Computed values

| compound | symmetry | theory | remark | result |
|---|---|---|---|---|
| zirconium germanate | I41/a | r²SCAN | - | rms displacement along one axis (O, 0 K) 5.2 pm; rms displacement along one axis (O, 300 K) 7.0 pm; rms displacement along one axis (Ge, 0 K) 3.3 pm; rms displacement along one axis (Ge, 300 K) 5.6 pm; rms displacement along one axis (Zr, 0 K) 3.1 pm; rms displacement along one axis (Zr, 300 K) 5.4 pm |
| Cs3NiF7 | P4/mbm | r²SCAN | The zero-point shift is larger than 1.5 eV, far beyond any that we have tested, so it's doubtful; By 300 K the gap moves by over half of itself, which is too much for a theory of second order | rms displacement along one axis (F, 0 K) 7.4 pm; rms displacement along one axis (F, 300 K) 16.8 pm; rms displacement along one axis (Ni, 0 K) 4.3 pm; rms displacement along one axis (Ni, 300 K) 11.7 pm; rms displacement along one axis (Cs, 0 K) 4.9 pm; rms displacement along one axis (Cs, 300 K) 15.6 pm |
| AgCuCdSiS4 | I-4 | r²SCAN | - | rms displacement along one axis (Si, 0 K) 4.8 pm; rms displacement along one axis (Si, 300 K) 9.0 pm; rms displacement along one axis (S, 0 K) 5.2 pm; rms displacement along one axis (S, 300 K) 10.7 pm; rms displacement along one axis (Cu, 0 K) 5.6 pm; rms displacement along one axis (Cu, 300 K) 13.9 pm |
| kesterite Ag2ZnSiSe4 | - | r²SCAN | - | rms displacement along one axis (Ag, 0 K) 5.6 pm; rms displacement along one axis (Ag, 300 K) 18.7 pm |
| Ag3Cu3P2S8 | P1 | r²SCAN | - | rms displacement along one axis (Ag, 0 K) 5.4 pm; rms displacement along one axis (Ag, 300 K) 16.4 pm |
| dehydroxylated pyrophyllite (Al2Si4O11) | P-1 | r²SCAN | - | rms displacement along one axis (O, 0 K) 5.7 pm; rms displacement along one axis (O, 300 K) 9.3 pm; rms displacement along one axis (Al, 0 K) 4.3 pm; rms displacement along one axis (Al, 300 K) 7.2 pm; rms displacement along one axis (Si, 0 K) 4.0 pm; rms displacement along one axis (Si, 300 K) 6.9 pm |
| BaSi(PO4)2 | C2/m | r²SCAN | - | rms displacement along one axis (Ba, 0 K) 3.8 pm; rms displacement along one axis (Ba, 300 K) 8.9 pm |
| 3R-WS2 | R3m | r²SCAN | - | rms displacement along one axis (S, 0 K) 4.3 pm; rms displacement along one axis (S, 300 K) 7.2 pm; rms displacement along one axis (W, 0 K) 2.7 pm; rms displacement along one axis (W, 300 K) 6.1 pm |
| SrPdF4 | I4/mcm | r²SCAN | By 300 K the gap moves by over half of itself, which is too much for a theory of second order | rms displacement along one axis (F, 0 K) 6.5 pm; rms displacement along one axis (F, 300 K) 11.7 pm; rms displacement along one axis (Sr, 0 K) 4.1 pm; rms displacement along one axis (Sr, 300 K) 9.3 pm; rms displacement along one axis (Pd, 0 K) 3.7 pm; rms displacement along one axis (Pd, 300 K) 8.6 pm |
| CdZn2O3 | Cc | r²SCAN | - | rms displacement along one axis (O, 0 K) 5.6 pm; rms displacement along one axis (O, 300 K) 9.6 pm; rms displacement along one axis (Zn, 0 K) 4.4 pm; rms displacement along one axis (Zn, 300 K) 9.5 pm; rms displacement along one axis (Cd, 0 K) 4.2 pm; rms displacement along one axis (Cd, 300 K) 10.6 pm |
| strontium thiocyanate | C2/c | r²SCAN | - | rms displacement along one axis (C, 0 K) 6.8 pm; rms displacement along one axis (C, 300 K) 13.5 pm; rms displacement along one axis (N, 0 K) 7.7 pm; rms displacement along one axis (N, 300 K) 15.4 pm; rms displacement along one axis (S, 0 K) 7.0 pm; rms displacement along one axis (S, 300 K) 17.3 pm |
| Ba2ZnTeO6 | Fm-3m | r²SCAN | - | rms displacement along one axis (O, 0 K) 5.9 pm; rms displacement along one axis (O, 300 K) 8.7 pm; rms displacement along one axis (Zn, 0 K) 4.3 pm; rms displacement along one axis (Zn, 300 K) 8.2 pm; rms displacement along one axis (Te, 0 K) 2.7 pm; rms displacement along one axis (Te, 300 K) 5.4 pm |
| CuInTeS | Cc | r²SCAN | - | rms displacement along one axis (S, 0 K) 5.2 pm; rms displacement along one axis (S, 300 K) 10.5 pm; rms displacement along one axis (Cu, 0 K) 5.4 pm; rms displacement along one axis (Cu, 300 K) 13.2 pm; rms displacement along one axis (In, 0 K) 4.2 pm; rms displacement along one axis (In, 300 K) 11.3 pm |
| Ga3AlO6 | P-1 | r²SCAN | - | rms displacement along one axis (O, 0 K) 5.1 pm; rms displacement along one axis (O, 300 K) 7.0 pm; rms displacement along one axis (Al, 0 K) 4.3 pm; rms displacement along one axis (Al, 300 K) 6.1 pm; rms displacement along one axis (Ga, 0 K) 3.5 pm; rms displacement along one axis (Ga, 300 K) 6.2 pm |
| alpha-ZnP2 | P43212 | r²SCAN | - | rms displacement along one axis (P, 0 K) 4.7 pm; rms displacement along one axis (P, 300 K) 7.9 pm; rms displacement along one axis (Zn, 0 K) 4.5 pm; rms displacement along one axis (Zn, 300 K) 9.0 pm |
| Mg2SnGeP4 | I-4 | r²SCAN | - | rms displacement along one axis (Mg, 0 K) 6.0 pm; rms displacement along one axis (Mg, 300 K) 10.8 pm; rms displacement along one axis (P, 0 K) 5.1 pm; rms displacement along one axis (P, 300 K) 9.4 pm; rms displacement along one axis (Ge, 0 K) 4.1 pm; rms displacement along one axis (Ge, 300 K) 8.7 pm |
| Sr2Hf3O8 | C2/m | r²SCAN | - | rms displacement along one axis (O, 0 K) 5.4 pm; rms displacement along one axis (O, 300 K) 8.4 pm; rms displacement along one axis (Sr, 0 K) 3.9 pm; rms displacement along one axis (Sr, 300 K) 8.1 pm; rms displacement along one axis (Hf, 0 K) 2.9 pm; rms displacement along one axis (Hf, 300 K) 7.0 pm |
| SbB3O6 | C2 | r²SCAN | - | rms displacement along one axis (B, 0 K) 5.3 pm; rms displacement along one axis (B, 300 K) 8.7 pm; rms displacement along one axis (O, 0 K) 5.9 pm; rms displacement along one axis (O, 300 K) 10.5 pm; rms displacement along one axis (Sb, 0 K) 3.6 pm; rms displacement along one axis (Sb, 300 K) 8.6 pm |
| lanthanum magnesium titanate | P21/c | r²SCAN | - | rms displacement along one axis (O, 0 K) 5.7 pm; rms displacement along one axis (O, 300 K) 8.2 pm; rms displacement along one axis (Mg, 0 K) 4.7 pm; rms displacement along one axis (Mg, 300 K) 6.5 pm; rms displacement along one axis (Ti, 0 K) 3.7 pm; rms displacement along one axis (Ti, 300 K) 6.0 pm |
| MgHgSeS | R3m | r²SCAN | - | rms displacement along one axis (Hg, 0 K) 5.0 pm; rms displacement along one axis (Hg, 300 K) 20.3 pm |
| BaSi6ON8 | Imm2 | r²SCAN | - | rms displacement along one axis (N, 0 K) 5.1 pm; rms displacement along one axis (N, 300 K) 6.9 pm; rms displacement along one axis (O, 0 K) 5.6 pm; rms displacement along one axis (O, 300 K) 7.9 pm; rms displacement along one axis (Si, 0 K) 3.8 pm; rms displacement along one axis (Si, 300 K) 5.3 pm |
| Ag2SiS3 | P21/c | r²SCAN | - | rms displacement along one axis (Si, 0 K) 5.1 pm; rms displacement along one axis (Si, 300 K) 11.3 pm; rms displacement along one axis (S, 0 K) 5.7 pm; rms displacement along one axis (S, 300 K) 13.2 pm; rms displacement along one axis (Ag, 0 K) 5.7 pm; rms displacement along one axis (Ag, 300 K) 19.1 pm |
| Ag2CdGeS4 | Pna21 | r²SCAN | - | rms displacement along one axis (Cd, 0 K) 4.9 pm; rms displacement along one axis (Cd, 300 K) 14.8 pm |
| ZnIn2Se3S | P1 | r²SCAN | - | rms displacement along one axis (S, 0 K) 5.3 pm; rms displacement along one axis (S, 300 K) 11.1 pm; rms displacement along one axis (Zn, 0 K) 4.9 pm; rms displacement along one axis (Zn, 300 K) 12.0 pm; rms displacement along one axis (Se, 0 K) 4.4 pm; rms displacement along one axis (Se, 300 K) 10.9 pm |